Calculated properties

formula  symmetry  method  result  measured
La2ZnRuO6  #148  r2SCAN meta-GGA  dE_g/dP -1.1 meV/GPa; theoretical dE_g/d ln V 0.20 eV; theoretical hydrostatic deformation potential of the lowest direct gap (dE/d ln V) -0.37 eV; d ln μ/d ln V of the magnetic moment μ 0.05; bulk modulus (K) 172 GPa  -
Na2MnCl5  Cmcm  r2SCAN+U+rVV10  principal component of the electric field gradient at the sodium site 0.73 ×10²¹ V/m²; Na-site field-gradient asymmetry parameter 0.84; magnitude of the Na quadrupole coupling constant 1.84 MHz; highest pure quadrupole resonance frequency of sodium 1.02 MHz; principal component of the electric field gradient at the manganese site -0.39 ×10²¹ V/m²; Mn-site field-gradient asymmetry parameter 0.10  -
La4IrPtSe2  P2/m  r2SCAN+rVV10  interband ε2 at 0.5 eV 23; interband ε2 at 0.75 eV 17; interband ε2 at 1 eV 12; interband ε2 at 1.25 eV 7.1; interband ε2 at 1.5 eV 7.6; interband ε2 at 2 eV 3.6  -
Sb2Te3  #12  r2SCAN+rVV10  theoretical bandgap energy 0.4 eV  Sb2Te3 (tetradymite, R-3m): band gap = 0.3 eV (298 K)
Ni3Zn2Al2  #166  r2SCAN meta-GGA  shortest Ni–Al distance 2.36 Å; shortest Ni–Zn distance 2.46 Å  -
Zr3Co2  #71  r2SCAN meta-GGA  principal component of the electric field gradient at the cobalt site -2.16 ×10²¹ V/m²; Co-site field-gradient asymmetry parameter 0.26; magnitude of the Co quadrupole coupling constant 22.0 MHz; highest pure quadrupole resonance frequency of cobalt 4.67 MHz  -
BaPd2Al2  I4/mmm  r2SCAN meta-GGA  magnitude of the Pd quadrupole coupling constant 8.06 MHz; highest pure quadrupole resonance frequency of palladium 2.42 MHz; principal component of the electric field gradient at the aluminum site -0.80 ×10²¹ V/m²; Al-site field-gradient asymmetry parameter 0.00; magnitude of the Al quadrupole coupling constant 2.83 MHz; highest pure quadrupole resonance frequency of aluminum 0.848 MHz  -
Sc2ZrCo4Ge4  Immm  r2SCAN meta-GGA  resistivity × MFP, worst axis 40.4 ×10⁻¹⁶ Ω m²  -
Nb5Ga2Ge  #140  r2SCAN meta-GGA  unscreened free-electron (Drude) plasma energy 2.96 eV; smallest principal Drude plasma energy ħω_p 2.32 eV; lowest plasmon energy 19.78 eV; solar energy absorption of an opaque layer 43 %; daylight transmission at 10 nm thickness 18 %; hyperbolic spectral bandwidth Δ(ħω) 0.00 eV  -
YBiOSe2  P4/nmm  r2SCAN+rVV10  dE_g/dP -31.9 meV/GPa; theoretical dE_g/d ln V 2.00 eV; theoretical hydrostatic deformation potential of the lowest direct gap (dE/d ln V) 2.22 eV; bulk modulus (K) 62.6 GPa  -
SrPdCuZn2  #44  r2SCAN meta-GGA  bulk modulus B 70 GPa  -
CsHg2Br  #11  HSE06 hybrid DFT  theoretical bandgap energy 1.4 eV  -
Ba2CdAl7  #115  r2SCAN meta-GGA  ΔHf -0.3 eV atom⁻¹  -
NaGa(CO3)2  #148  r2SCAN meta-GGA  in-plane (ab) electron effective mass 0.75 mₑ; me*[001] 1.7 mₑ  -
CuInSb2S5  #36  r2SCAN meta-GGA  mean Bader charge on copper atoms 0.55 e; mean Bader charge on indium atoms 1.36 e; mean Bader charge on antimony atoms 1.25 e; mean Bader charge on sulfur atoms -0.88 e  -
BaAu4Zn2  #139  r2SCAN meta-GGA  reflectivity for light of wavelength 450 nm 62 %; reflectivity for light of wavelength 550 nm 63 %; reflectivity for light of wavelength 633 nm 59 %; reflectivity for light of wavelength 650 nm 58 %  -